First-principles data

Formula  Symmetry  Case  Theory  Remark  Result
Cl₂Fr₄O  I4/mmm  nitrogen substitutional on oxygen (NO), 1 in 5  DFT-r2SCAN  doubtful: the moment doesn't fit the electron count, so bands are partly filled on this k-mesh  total spin magnetic moment of the cell 1.25 μB; maximum spin magnetic moment on a single atom 1.175 μB
P2S3  Pmn21  sheet, 4 layers  DFT (LDA)  -  ionisation energy 6.05 eV
Ca2Zn3In  Cm  Ga substituting for In, 1 in 4  optB88-vdW  -  DOS within ~0.4 eV of EF 0.480 states/eV per atom
CdHg₄SeTe₄  Imm2  (010) slab, 6.8 Å film  PET-OMAD-S+D3(BJ) (machine-learned potential)  -  surface energy γ 0.42 J/m²
Ir₂La₅Zn₅  C2/m  (100) slab, 11.5 Å film  DFT-HSE06  doubtful: it includes the strain energy of another functional's geometry  surface energy γ 0.90 J/m²
Al₅Co₄V  P4/mmm  -  DFT-PBEsol  -  length of lattice vector a 2.800 Å; c lattice constant 15.03 Å; ρ 5.939 g cm⁻³; mean nearest-neighbour (NN) spacing 2.463 Å; shortest nearest-neighbor distance 2.437 Å
Ba₂CuIr  R3m  neutral copper-on-iridium antisite defect (CuIr), 28-atom cell  HSE12  -  DOS within ~0.4 eV of EF 0.426 states/eV per atom
Ca₂PdPt₃Si₄  C222  antimony substitutional on silicon (SbSi) (site 2 of 3), 1 in 12  OFR2  -  DOS within ~0.4 eV of EF 0.435 states/eV per atom
Rb4Au2O  C2/m  (010) surface, 6.5 Å film  r²SCAN+D3(BJ)  -  surface energy γ 0.28 J/m²
Zr2Zn3  P4/mbm  -  HISS  -  DOS within ~0.4 eV of EF 0.273 states/eV per atom
Ca₃CuRh  Pmmn  (001) slab, 12.9 Å film  DFT-HSE06  doubtful: it includes the strain energy of another functional's geometry  surface energy γ 0.52 J/m²
In2GaSb3  P21  Al substituting for Ga, 1 in 4  BEEF-vdW  doubtful: it includes the strain energy of another functional's geometry  substitutional energy 0.00 eV
Ba₂O₂SeTeZn₂  P3m1  (11-20) slab, 4.2 Å film  DFT-HSE06  -  ionisation energy 4.99 eV
Co₃Ta  I4/mmm  (100) slab, 5.4 Å film  DFT-PBEsol  -  work function φ 4.59 eV
STe₃Zn₄  Amm2  neutral sulfur monovacancy (VS), 32-atom cell, from the pure elements  AM05  doubtful: it includes the strain energy of another functional's geometry  formation enthalpy 3.37 eV
Ir₃Ti₄V  I4/mmm  (100) slab, 4.3 Å film  r²SCAN+SOC  doubtful  net spin moment 0.46 μ_B/atom
W3RuIr2  P4/mmm  -  TM  doubtful: it includes the strain energy of another functional's geometry  formation energy from the elements -0.15 eV atom⁻¹
Al₃Ru₄W  I4/mmm  (100) slab, 6.4 Å film  r²SCAN+SOC  -  DOS within ~0.2 eV of EF 0.742 states/eV per atom
Al₃Si₂Y₂  C2/m  (001) slab, 19.3 Å film  r²SCAN+SOC  -  DOS within ~0.2 eV of EF 0.391 states/eV per atom
C₂Mo₃N₂Nb  P-6m2  neutral carbon monovacancy (VC), 32-atom cell, from the pure elements  DFT-r2SCAN  -  formation enthalpy 1.81 eV
BiIn₃Sb₂Te₉  Cm  freestanding sheet, 2 layers  HSE12s  doubtful  ionisation energy 5.46 eV
LiO₂Ta  P6₃/mmc  (11-20) slab, 4.3 Å film  DFT-HSE06  -  ionisation energy 3.23 eV
Co2RuNiCu3  Amm2  -  DFT-r2SCAN  doubtful  mixing energy relative to Co₃NiCu₃ and Ru₃NiCu₃ in the I4mm structure 19.82 meV/atom
Hf₂Mg₂Pt₃  R-3m  (10-11) slab, 7.8 Å film  DFT-r2SCAN  -  mean nearest-neighbour (NN) spacing 2.612 Å; vertical distance between the film's topmost and bottommost nuclei 6.694 Å; shortest nearest-neighbor distance 2.561 Å